At the HSE06-D3(BJ) level, the band of the Hf-O stretch of OH bonded to Hf and O (mixed with the skeletal bend at O bonded to Hf and O; one mode per cell) at the reacting site after the step O-HfCl3* + H2O2 → O-HfCl2(OOH)* + HCl (earlier: HfCl4 binds at O-H and loses Cl as HCl) on α-cristobalite SiO2(101) surface with 4.9 single silanol groups per nm² (1.6 nm² cell) (remark: not checked against measurements; the product may have lower forms; less sure, as it couples to atoms that were held) shows an IR band intensity per simulation cell (electric field along the surface normal) of 0.8 km/mol.